Compound	Space group	System	Method	Remark	Result
AlB2-type NbB2	-	(0001) top surface, current along [11-20], single crystal with fully diffuse surfaces	r2SCAN + a Boltzmann size-effect model	not checked against measurements; its bulk resistivity comes from a calculation that missed its lab check	295 K resistivity of a square nanowire, 5 nm × 5 nm cross-section 21.8 μΩ cm; 295 K resistivity of a square nanowire, 10 nm × 10 nm cross-section 15.7 μΩ cm; 295 K resistivity of a square nanowire, 20 nm × 20 nm cross-section 12.6 μΩ cm
reaction Zr(N(CH3)2)(Cp)* → Zr(N(CH3)2)* + (Cp)* on Si-terminated ZrSi2(021) (axes c < a < b)	-	-	harmonic transition-state theory on r2SCAN+rVV10//rev-vdW-DF2	the same calculation in rev-vdW-DF2 missed its lab check on barriers; the barrier may be too low, as DFT didn't follow the whole path; a much lower path may exist	log10 of the forward rate constant in s⁻¹ at 200 °C -5.6; log10 of the forward rate constant in s⁻¹ at 300 °C -2.0; log10 of the forward rate constant in s⁻¹ at 400 °C 0.5; log10(k_rev/s⁻¹) at 300 °C, per site at unit coverages 5.6
(Al, H) co-doped rutile TiO2 (1 Ti-site Al and 1 interstitial H in 8 f.u.)	-	lowest arrangement found, (110) film clamped to the lattice of SnO2, space group P1, the ideal rutile cell's axes a ≤ b, single domain at 0 K and fixed strain	r2SCAN+rVV10 with PBEsol's Born charges and ε∞	this method missed its lab check; the cell is polar, so this may be a frozen ferroelectric's response; undoped rutile TiO2 comes out much too soft	large-signal εr (E ⊥ film plane, ±1 MV/cm) 52.7; out-of-plane induced polarization at 1 MV/cm (stiffer sense) 4.52 μC/cm²; energy stored per unit volume at a through-thickness field of 1 MV/cm of the stiffer polarity 2.23 J/cm³
the gas-phase reaction CoCp(CO) + SiF(OH)(OSiH3)2 → CoH(OSiF(OSiH3)2)Cp(CO)	-	second reactant: a molecular model of a silanol beside a fluoride; surface modeled: silica	PBE0-D3(BJ)//ωB97X-D3(BJ)	not checked against measurements; a species has a lower, rearranged form	enthalpy of reaction at 298 K 19.7 kJ/mol
CCHCHCC* fragmentation step giving CHCC* + CHC* on a CoAl(110) slab with an Al/Co mixed termination	-	-	rev-vdW-DF2	this method missed its lab check	ETS − EIS, with the adsorbed reactant as initial state 1.66 eV
HfO2:Ce (Pca2₁, Ce on 6.25% of cation sites)	-	(001) film at -2% biaxial strain, one quasi-random Hf30Ce2O64 cell, uniform polarization reversal through the tetragonal structure	r2SCAN	not checked against measurements	energy barrier for polarization reversal 75.8 meV per formula unit; ΔE(reversed − initial), same dopant site occupancy 3.3 meV per formula unit; switched charge density along c divided by two (Ps) 55.8 μC/cm²
antipolar orthorhombic (Pbca) Hf0.5Zr0.5O2 with Ca on 3.12% of the cation sites and compensating vacancies on 1.56% of the O sites	-	clamped to the polar phase's (001) plane at -2% biaxial strain, in its own lowest orientation, one quasi-random Zr16Hf15CaO63 cell	LDA	not checked against measurements	total energy relative to the ferroelectric orthorhombic (Pca2_1) film -45.3 meV per formula unit
amorphous InGaZnO4 of low density (5.24 g/cm³)	-	In atom (bonded to 5 O at 2.02 to 2.36 Å), defect-free, quenched sample 4	r2SCAN with semicore states	such values missed their lab check, which had only other elements; a learned potential made the glass	indium-115 quadrupolar coupling C_Q 161 MHz
ligand-exchange intermediate for MoOCl3(g) + AlH(CH3)2(g) → MoH(O)Cl2(g) + Al(CH3)2Cl(g)	-	doublet, with both the old and the new bonds	ωB97X-D3(BJ)	-	r_Al–Cl (bond formed during the reaction) 2.27 Å; Mayer bond index of the Al-Cl bond that the reaction creates 0.61
Cl/Mo(100) with 7.6 Cl atoms nm⁻² adsorbed on the originally clean surface	-	reaction HCl(g) → Cl(surface) + 1/2 H2(g), 0.79 nm² cell	r2SCAN+rVV10	this method missed its lab check; r2SCAN+rVV10's magnetism here may be an artefact	mean ΔE_rxn from zero up to this coverage -2.32 eV
the aqueous equilibrium [Sb(OH)4]⁻ + Cl⁻ + H⁺ ⇌ [SbCl(OH)3]⁻ + H2O	-	-	LC-ωPBE-D3(BJ)/SMD//B3LYP-D4 with no outer waters and a literature proton hydration energy	not checked against measurements, and ωB97M-V/SMD's mean absolute error on binding constants is 8.1 log units	base-10 logarithm of the equilibrium constant at 25 °C 20.0
free-standing (110) film of 7 cation layers cut from zinc blende (F-43m) AlN	-	indexed on a 4.4 × 4.4 × 4.4 Å cell, bare	r2SCAN+rVV10	not checked against measurements	effective coordination number in cation layer 1 from the surface, averaged over both faces 3.0; effective coordination number in cation layer 2 from the surface, averaged over both faces 4.0; effective coordination number in cation layer 3 from the surface, averaged over both faces 4.0; effective coordination number in cation layer 4 from the surface, averaged over both faces 4.0
amorphous Ta36Si14N50 with one added Ir atom	-	relaxed from the largest voids, mean over sites	r2SCAN	not checked against measurements; a learned potential made the glass; the glass settled further at some sites	formation energy with μ_Ir = E(bulk Ir) 0.37 eV
Al2Ca	#227	interstitial N atom (N_i)	RPBE + defect scattering theory	not checked against measurements	residual resistivity per atomic percent in the dilute limit 15.2 μΩ cm per at.%
non-crystalline Ga-Zn oxide of metal composition Ga:Zn = 1:5	-	H atom (of a hydroxyl; nearest O at 0.993 and 1.78 Å; its O has Zn at 1.92 Å (which has 4 O), Zn at 2.03 Å (4 O), Zn at 2.14 Å (4 O)) at interstitial H (charge -1; as a hydroxyl; nearest metals Zn at 2.4 Å, Zn at 2.4 Å, Zn at 2.6 Å, Zn at 2.6 Å and Zn at 2.7 Å)	r2SCAN	such values missed their lab check, which had only other elements; a learned potential made the glass; metals trap two of the electrons, and in HSE06 such forms are almost never as stable as charge +1; includes a lasting rearrangement of the glass	C_Q (e²qQ/h) of ²H 0.212 MHz; EFG tensor asymmetry 0.07
amorphous In-Ga oxide (In:Ga = 3:1)	-	O atom (bonded to 4 In; to 3 In without the defect; 3.67 Å from the defect) at an O vacancy holding one H (charge -1; as H on metal; the missing O was bonded to 1 In and 2 Ga; nearest metals Ga at 1.8 Å, In at 2.0 Å, Ga at 2.7 Å, Ga at 3.0 Å and Ga at 3.5 Å)	HSE06 on r2SCAN geometries	such values missed their lab check; a learned potential made the glass; it may ionize in a larger cell; metals trap two of the electrons, and in HSE06 such forms are almost never as stable as charge +1	oxygen-17 quadrupolar coupling C_Q -2.51 MHz
polar orthorhombic (Pca21) Hf0.5Zr0.5O2 with Ce on 6.25% of the cation sites	-	(111) film at 0% biaxial strain, one quasi-random Hf15Zr15Ce2O64 cell	r2SCAN+rVV10	-	mass density ρ 8.161 g/cm³; effective phonon frequency of the polar modes 300 cm^-1
Ti vacancy in a stack of monoclinic ZrO2(010) between TiN(001) electrodes with 5.5 more O per nm²	-	in the electrode's outer plane at interface 1, at a site bonded to 5 N + 1 O, 9.2×10¹³ per cm²	LAK	one site in one model; only its sign was checked against measurements	ΔΦB,n (> 0 when the effective work function increases) -0.02 eV
F-atom loss on electron ionization of gaseous SeOF4 (products: SeOF3⁺ + F + 2 e⁻)	-	-	B2GP-PLYP-D3(BJ)//ωB97X-D3(BJ)	not checked against measurements	0 K thermochemical limit for the reaction 13.22 eV
gas-phase ion-pair formation e⁻ + AlH(nBu) → Al(nBu)⁺ + H⁻ + e⁻	-	-	B2GP-PLYP-D3(BJ)//ωB97X-D3(BJ)	not checked against measurements	0 K thermochemical limit for the reaction 8.60 eV
dissociation of adsorbed CNH to adsorbed NH and C on the Si termination of PtSi(011) (cell with b < a < c)	-	-	harmonic transition-state theory on rev-vdW-DF2	this method missed its lab check on barriers; the surface itself rearranges	log10 of the forward rate constant in s⁻¹ at 200 °C -11.6; log10 of the forward rate constant in s⁻¹ at 300 °C -7.6; log10 of the forward rate constant in s⁻¹ at 400 °C -4.8; log10(k_rev/s⁻¹) at 300 °C, per site at unit coverages 2.0
beta-Si3N4	P63/m	Nb on Si's site, with the pure elements as reservoirs	rev-vdW-DF2 with HSE06 band edges	not checked against measurements	energy of defect formation with the Fermi level at the gap centre 3.05 eV; most stable charge state with the Fermi level at midgap 0.00 e
oxygen vacancy near the a-Al2O3/a-InGaZn4O7 interface	-	0.2 Å into the amorphous InGaZn4O7 from interface 2, total charge 0, reaction: the O vacancy + H2 → 2 H on its cations	HISS	one path at one site in one model; an end point may not be fully relaxed; not checked against measurements	energy change from the isolated neutral site and gaseous H2 to the initial state 0.31 eV; energy of the transition state with respect to the neutral site plus free H2 1.14 eV
clean (111) surface of copper	-	reaction C4H9S* + NH3 → BuSH + NH2* at a full inhibitor layer of butanethiol (bound by BuSH → C4H9S* + ½ H2; 6.1 per nm²), 1.48 nm² cell, gas at 10 Pa	transition-state theory on optB88-vdW//r2SCAN+rVV10	r2SCAN+rVV10 missed its lab check on layers' densities and losses; a higher saddle may lie on the way	lg(k_rev/s⁻¹), T = 250 °C 12.7; log10 γ (γ = reaction probability per collision) at 250 °C -20.5
planar-constrained hexagonal h-Ga0.75Sc0.25N with 2.08% of the cations replaced by Y	-	stress-free, one quasi-random Ga35Sc12YN48 cell	r2SCAN+rVV10	-	effective coordination number around Ga 3.9; mean bond distance of Ga to its bonded neighbours 1.990 Å; effective coordination number around Sc 4.6; mean bond distance of Sc to its bonded neighbours 2.120 Å; effective coordination number around Y 4.7; mean bond distance of Y to its bonded neighbours 2.223 Å
unsupported (01-12) slab of corundum-type α-Ga2O3 (space group R-3c) containing 3 cation layers	-	indexed on a 5.0 × 5.0 × 13.4 Å cell, bare	r2SCAN on r2SCAN+rVV10 geometries	not checked against measurements	surface energy (mean of both faces) 1.67 J/m²; energy relative to the bulk β (C2/m) phase 949.8 meV per cation; energy of the crystal that it was cut from relative to the bulk β (C2/m) phase 28.6 meV per cation; absolute difference in E_vac between the top and bottom surfaces 1.40 eV
Mo3Si	#223	H_i diffusion	RPBE on rescaled r2SCAN geometries	not checked against measurements	migration energy for three-dimensional diffusion excluding zero-point energy 0.33 eV; ZPE-corrected 3D migration barrier (ZPE from r2SCAN) 0.26 eV
the gas-phase dissociative electron attachment e⁻ + SiH(OMe) → SiH⁻ + OCH3	-	-	PBE0-D3(BJ)//ωB97X-D3(BJ)	not checked against measurements	0 K thermochemical limit for the reaction 3.07 eV
H-terminated Si(111) (one H per surface Si atom)	-	ordered monolayer of the alkene C14H28 (Si-H* + R-CH=CH2 → Si-CH2CH2R*, R = dodecyl), 3.13 molecules per nm², 2 per cell	rev-vdW-DF2	this kind of calculation missed its lab check	monolayer thickness (top atom of the uncoated surface to top atom of the molecules, excluding H) 11.3 Å
the aqueous cleavage of the Si-O bond of Si(OH)2-O in the ring Si(OH)2O(SiH2O)2 (a cluster model of strained SiO2) by acid hydrolysis with H3O⁺	-	3 further explicit waters, etchant at 1 mol/L, associative path	ωB97M-V/C-PCM//B3LYP-D4	this method missed its lab check; probably too high, as the hydronium must stay beside the bond	activation free energy at 25 °C (largest rise from the reactants or any earlier minimum) 93.8 kJ/mol; log10(k_Eyring/s⁻¹) per bond at 25 °C with 1 mol/L etchant -3.6
CH2CHCCH on the mixed cobalt/silicon-terminated CoSi2 (110) surface	-	-	detailed balance with unit sticking on rev-vdW-DF2	this method missed its lab check on binding energies	log10(kd/s⁻¹) for desorption at 200 °C -9.8; log10(kd/s⁻¹) for desorption at 300 °C -4.7; log10(kd/s⁻¹) for desorption at 400 °C -1.2
hexagonal wurtzite GaN containing scandium on 16.7% of cation sites, arranged as whole columns along [0001]	-	stress-free, Ga40Sc8N48 cell, single domain	LDA	the same calculation in r2SCAN+rVV10 missed its lab check	piezoelectric strain constant d33 5.7 pm/V; piezoelectric strain constant d31 -2.5 pm/V; piezoelectric strain constant d15 -3.7 pm/V; d33,f (clamped film, along c) 3.87 pm/V